| Compound | Space group | System | Theory | Remark | Result |
|---|---|---|---|---|---|
| Hf₂Ni₂Sn | P4/mbm | - | PBEsol | the lattice has imaginary phonons at 295 K in one or more functionals | lattice constant a 6.9901 Å; lattice constant c 3.3554 Å |
| Au₂TiAl | Fm-3m | - | RPBE | the lattice has imaginary phonons at 295 K in one or more functionals | lattice constant a 6.508 Å |
| Al₀.₇₅Sc₀.₂₅N:La (8.33 cat%), layered hexagonal structure with the layers fixed flat | - | clamped to the wurtzite phase's (0001) plane at 0% biaxial strain, one quasi-random Al32Sc12La4N48 cell | r2SCAN | not checked against measurements | lattice constant a 3.296 Å; lattice constant c 4.733 Å |
| zinc blende Al0.67Sc0.33N with Hf on 18.8% of the cation sites and compensating vacancies on 6.25% of the cation sites | - | stress-free, one quasi-random Al20Sc16Hf9N48 cell | LDA | not checked against measurements | lattice constant a 4.612 Å |
| In₃Te₄ | R-3m | - | r2SCAN | without dispersion, so weakly bound layers or chains may lie too far apart | lattice constant a (hexagonal axes) 4.300 Å; lattice constant c (hexagonal axes) 42.171 Å |
| B3-type GaN with Gd at 25% cation-site occupancy | - | stress-free, one quasi-random Ga36Gd12N48 cell | LDA | not checked against measurements | lattice constant a 4.648 Å |
| Si-substituted GaN in the zinc blende structure, 6.25% of cation sites, charge-balanced by empty cation sites (2.08% of cation sites) | - | stress-free, one quasi-random Ga44Si3N48 cell | r2SCAN | not checked against measurements | lattice constant a 4.477 Å |
| polar orthorhombic HfO₂ (No. 29) with Y on 6.25% of cation sites, filling adjacent cation planes perpendicular to the b axis one after another, and compensating vacancies on 1.56% of O sites | - | stress-free, Hf30Y2O63 cell | PBEsol | - | lattice constant a 5.243 Å; lattice constant b 5.033 Å; lattice constant c 5.067 Å |